r²SCAN+U run on In2P2O7 in R-3 finished: calculated E_gap = 4.03 eV
r²SCAN run on Mg2CoNi3 in R-3m finished: volume = 13.0 Å3/atom
r²SCAN+rVV10 run on SrGeBr4 in P2/m finished: enthalpy of formation = -1.44 eV per atom
r²SCAN run on CdRh2O4 in Fd-3m finished: net spin moment = 0.00 Bohr magnetons per atom
r²SCAN run on BaLaNbVO6 in Pccm finished: largest site-resolved magnetic moment = 1.82 Bohr magnetons, magnetic polarization J = 0.00 T, E(lowest non-FM order) − E(FM) = -113 meV per magnetic atom
r²SCAN run on Cu3Mn2Cl10 in C2/m finished: crystal density = 3.34 g/cm³, energy relative to the most stable decomposition products = 28 meV/atom, cohesive energy Ec = 3.14 eV per atom
r²SCAN+U run on Ba4Fe3NbO12 in R-3m finished: enthalpy of formation = -2.57 eV per atom
r²SCANh run on NaLaVO4 in P4/nmm finished: enthalpy of formation = -3.00 eV per atom
r²SCAN+rVV10 run on LiBe2(BO3)Cl2 in R3 finished: net spin moment = 0.00 Bohr magnetons per atom
r²SCAN+rVV10 run on Rb3Bi2Br9 in P1 finished: calculated Eg (direct) = 3.35 eV; vs expt.: Rb3Bi2Br9 (orthorhombic, Pnma): band gap = 2.62 eV
HSE06+D3 run on diamminedichloronickel(II) (Ni(NH3)2Cl2) in Cm finished: enthalpy of formation = -0.69 eV per atom
HSE06 run on CaCu2S2 in P-3m1 finished: enthalpy of formation = -1.12 eV per atom